Calculations on W6PtAl (space group Pm-3) with DFT-PBEsol yield a density of 17.87 g/cc, an average nearest-neighbor distance of 2.537 Å, a unit-cell parameter a of 4.975 Å and an average distance from the W site to its 14 nearest neighbors of 2.891 Å. Calculations on a sheet of HgGeSe2 with DFT-PBEsol yield an average nearest-neighbor distance of 2.595 Å, a separation of the outermost nuclei along the surface normal of 4.723 Å, a unit-cell parameter a of 4.116 Å and an average distance from the Hg site to its 4 nearest neighbors of 2.576 Å. Calculations on ScCu2GaO4 (space group P-3m1) with DFT-PBEsol yield a me* of 0.47 m_e. With DFT-PBEsol, we obtain for Co2ZrSi6 (space group Immm) a V/N of 14.0 Å^3/atom. With DFT-PBEsol, we obtain for LaScSi2O7 (space group C2) (on the lattice of LaLuSi2O7) (remark: doubtful) a directional harmonic mean hole mass ⟨1/mh*⟩⁻¹ of 2.105 m_e. With DFT-HSE06, we obtain for a sheet of palladium selenite a calculated minimum vertical band gap of 3.247 eV. As measured, TaB2 (P6/mmm) has a Debye temperature of 545 K. Calculations on tantalum diboride (space group P63/mmc) with r2SCAN+rVV10 yield an elastic constant C44 of 267.0 GPa, a Poisson's ratio (Hill) of 0.174, a longitudinal wave velocity of the polycrystalline aggregate of 7.380 km s⁻¹, a polycrystalline transverse sound velocity of 4.639 km s⁻¹ and a Debye temperature from elastic constants of 713.0 K. With DFT-PBEsol, we obtain for silver sulfide bromide (space group R32) a relative energy vs. the R3 polymorph of 23.49 meV atom⁻¹. Calculations on VRuO4 (space group Cmmm) (under uniaxial strain of +2.4% in the [001] direction) with vdW-DF-cx yield a density of states at the Fermi energy of 0.701 states/eV per atom, a strain energy of 4.351 meV atom⁻¹ and a uniaxial stress (tension positive) of 5.017 GPa. Calculations on VMoTe4 (space group P-6m2) with r2SCAN+rVV10 yield a largest local spin magnetic moment μ_spin of 1.208 Bohr magnetons. Calculations on Al4Hf3C6 (space group R-3m) (-0.75% biaxial strain in the (0001) plane) with PET-OMAD-S (machine-learned potential) yield a strain energy of 1.951 meV atom⁻¹ and a half-trace of the in-plane stress tensor (compression negative) of -3.535 GPa. Calculations on PdCoOS (space group R3m) (uniaxially strained by +2.4% along [0001], zero transverse strain) with AM05 yield a strain energy of 10.54 meV atom⁻¹ and a uniaxial stress (tension positive) of 10.63 GPa. With PET-OMat-S (machine-learned potential), we obtain for CdB2CGe (space group Pmn21) (remark: without LO-TO splitting) a highest-frequency Γ mode without LO–TO splitting of 1125 cm⁻¹. With optB88-vdW, we obtain for V2Pt3SSe9 (space group P3m1) (remark: doubtful: it includes the strain energy of another functional's geometry) an enthalpy of formation of -0.43 eV/atom. Calculations on Ta2NbC3 (space group P-6m2) (-2% uniaxial strain along [0001]) with optB88-vdW yield a calculated bandgap energy of 0.00 eV. With SevenNet-l3i5 (machine-learned potential), we obtain for RhCo (space group P-6m2) (biaxially strained by +2.4% in the (10-10) plane, cell otherwise fixed) a min. optical phonon freq. at Γ (imag. as negative) of 117.3 cm⁻¹. Calculations on CsAlCrO4 (space group Imm2) with DFT-r2SCAN yield a calculated band gap on the k-point mesh, which may exceed the true gap (0 if below 0.1 eV) of 1.77 eV. With DFT-PBE, we obtain for Ag2Sn3 (space group P-3m1) (-3% uniaxial strain along [11-20]) an average DOS within approximately ±0.2 eV of the Fermi level of 0.443 states/eV per atom and a uniaxial stress (tension positive) of -0.594 GPa. Calculations on lithium niobate-type magnesium titanate with rigid-ion Morse (force field) yield a min. optical phonon freq. at Γ (imag. as negative) of 210.7 cm⁻¹. Calculations on HfSnTiN3 (space group P3m1) with DFT-r2SCAN yield an average DOS within approximately ±0.2 eV of the Fermi level of 0.084 states/eV per atom. Calculations on Ir2PtPdSi4 (space group Pm) with DFT-PBEsol yield an enthalpy of formation of -0.74 eV/atom. Calculations on Ti2Au3In3 (space group Amm2) (at 6 GPa) with DFT-PBEsol yield a V/N of 17.5 Å^3/atom. With DFT-PBE, we obtain for HfZr2O6 (space group C2) (under uniaxial strain of +2.4% in the [100] direction) a me* of 0.64 m_e. With DFT-r2SCAN, we obtain for KScPb2O6 (space group Amm2) a longest Pb–X distance (X = first-shell neighbor) of 2.256 Å.